DFT results

- SrCu4Sb2 [R-3m]: r2SCAN mean Bader basin volume V_Bader of Sr 20.0 Å^3, mean Bader basin volume V_Bader of Cu 13.9 Å^3, mean Bader basin volume V_Bader of Sb 30.1 Å^3
- TiVAs2 [P-3m1]: r2SCAN mean Bader basin volume V_Bader of Ti 10.2 Å^3, mean Bader basin volume V_Bader of V 11.1 Å^3, mean Bader basin volume V_Bader of As 23.9 Å^3
- trigonal LaAgCdAs₂ [P3m1]: r2SCAN mean Bader basin volume V_Bader of La 22.4 Å^3, mean Bader basin volume V_Bader of Ag 22.0 Å^3, mean Bader basin volume V_Bader of Cd 21.1 Å^3, mean Bader basin volume V_Bader of As 28.1 Å^3
- monoclinic Cu₆Zn₅Ge [P2/m]: r2SCAN mean Bader basin volume V_Bader of Cu 12.5 Å^3, mean Bader basin volume V_Bader of Zn 12.3 Å^3, mean Bader basin volume V_Bader of Ge 15.6 Å^3
- trigonal La₃NiAl₂O₉ [P3̄m1]: r2SCAN+U mean Bader basin volume V_Bader of La 16.8 Å^3, mean Bader basin volume V_Bader of Ni 7.0 Å^3, mean Bader basin volume V_Bader of Al 3.0 Å^3, mean Bader basin volume V_Bader of O 11.3 Å^3
- monoclinic Cs₃Nd₂HoTe₆ [C2/m]: r2SCAN+rVV10 mean Bader basin volume V_Bader of Cs 40.2 Å^3, mean Bader basin volume V_Bader of Nd 21.7 Å^3, mean Bader basin volume V_Bader of Ho 17.8 Å^3, mean Bader basin volume V_Bader of Te 50.0 Å^3
- orthorhombic NiVSe₃ [Ama2]: r2SCAN+rVV10 mean Bader basin volume V_Bader of Ni 12.5 Å^3, mean Bader basin volume V_Bader of V 9.7 Å^3, mean Bader basin volume V_Bader of Se 26.5 Å^3
- tetragonal ZrCoIn₅ [P4/mmm]: r2SCAN mean Bader basin volume V_Bader of Zr 17.3 Å^3, mean Bader basin volume V_Bader of Co 15.1 Å^3, mean Bader basin volume V_Bader of In 22.6 Å^3
- monoclinic BiAuSnTe₃ [P2₁/m]: r2SCAN+rVV10 mean Bader basin volume V_Bader of Bi 26.0 Å^3, mean Bader basin volume V_Bader of Au 22.2 Å^3, mean Bader basin volume V_Bader of Sn 25.7 Å^3, mean Bader basin volume V_Bader of Te 36.9 Å^3
- monoclinic Ag(C₆H₄N₂)₂(NO₃) [C2]: r2SCAN+rVV10 mean Bader basin volume V_Bader of Ag 20.1 Å^3, mean Bader basin volume V_Bader of C 10.0 Å^3, mean Bader basin volume V_Bader of O 14.5 Å^3, mean Bader basin volume V_Bader of N 15.1 Å^3, mean Bader basin volume V_Bader of H 5.6 Å^3
- orthorhombic La₄BiSe₃ [Pmmm]: r2SCAN+rVV10 mean Bader basin volume V_Bader of La 24.1 Å^3, mean Bader basin volume V_Bader of Bi 42.8 Å^3, mean Bader basin volume V_Bader of Se 34.2 Å^3
- tetragonal NaPuWO₄(SeO₄) [I4̄]: r2SCAN+U mean Bader basin volume V_Bader of Na 8.6 Å^3, mean Bader basin volume V_Bader of Pu 17.7 Å^3, mean Bader basin volume V_Bader of W 10.1 Å^3, mean Bader basin volume V_Bader of Se 7.4 Å^3, mean Bader basin volume V_Bader of O 14.4 Å^3
- Cu2CdSnTe3Se [Cm]: r2SCAN+rVV10 mean Bader basin volume V_Bader of Cu 16.7 Å^3, mean Bader basin volume V_Bader of Cd 23.5 Å^3, mean Bader basin volume V_Bader of Sn 25.4 Å^3, mean Bader basin volume V_Bader of Te 37.7 Å^3, mean Bader basin volume V_Bader of Se 30.7 Å^3
- triclinic K₄GeO₄ [P1̄]: r2SCAN mean Bader basin volume V_Bader of K 20.0 Å^3, mean Bader basin volume V_Bader of Ge 8.6 Å^3, mean Bader basin volume V_Bader of O 18.7 Å^3
- tetragonal Rb₂Ba₆Sb₅HO [I4/mcm]: r2SCAN+rVV10 mean Bader basin volume V_Bader of Rb 30.4 Å^3, mean Bader basin volume V_Bader of Ba 30.4 Å^3, mean Bader basin volume V_Bader of Sb 53.1 Å^3, mean Bader basin volume V_Bader of O 18.9 Å^3, mean Bader basin volume V_Bader of H 18.4 Å^3
- Ta3WMo8 [Immm]: r2SCAN mean Bader basin volume V_Bader of Ta 15.1 Å^3, mean Bader basin volume V_Bader of W 17.6 Å^3, mean Bader basin volume V_Bader of Mo 16.4 Å^3